[PBEsol] HfVS₄ (#11): mean distance from the V site to its 7 nearest neighbours = 2.448 Å